Computed values

Calculations on Se substituting for N in w-aluminum nitride (charge 0, spin 1/2, about Cs symmetry, nucleus: Al with 4 N at 1.86 to 1.90 Å, 4.96 Å from the atom with the most spin, mean of 2 alike) with DFT-HSE06 (remark: the sign means little, as η is near 1) yield a ²⁷Al nuclear quadrupole coupling constant (NQCC) of 2.33 MHz and an asymmetry parameter of the electric-field-gradient (EFG) tensor of 0.97.